Computed values

| Compound | System | Theory | Remark | Result |
|---|---|---|---|---|
| ZrO2(-111) (monoclinic, hydroxylated, bridging OH at 4.5 nm⁻²) | O atom (bonded to C, and to Zr of the surface) of intact adsorbed Mo(CO)6, surface coverage 0.75 nm⁻² | r²SCAN ΔSCF on r²SCAN+rVV10 geometries | not checked against measurements | core-level O 1s binding-energy shift (relative to O bonded to C in gaseous hexacarbonylmolybdenum) -0.68 eV; initial-state part of the O 1s shift (relative to O bonded to C in gaseous hexacarbonylmolybdenum) 0.36 eV; final-state (screening) part of the O 1s shift (relative to O bonded to C in gaseous hexacarbonylmolybdenum) -1.04 eV |
| model 2 of the amorphous SiO2/amorphous InGaZnO4 heterostructure | O atom (bonded to 1 Si at 1.59 Å and 1 In at 2.05 Å with an angle of 128°; 1.8 Å into the amorphous SiO2 from the interface) in a stack | PBEsol ΔSCF on HSE06 geometries | atoms' shifts narrowly missed their lab check; one small model of the interface; includes this model's interface dipole | ΔE_B(O 1s) referenced to the average line position inside the a-InGaZnO4 layer -0.37 eV; initial-state contribution to the O 1s core-level shift relative to the mean line inside the amorphous InGaZnO4 -1.37 eV; electronic relaxation contribution to the O 1s BE shift from the average over interior oxygen atoms of the amorphous InGaZnO4 1.00 eV |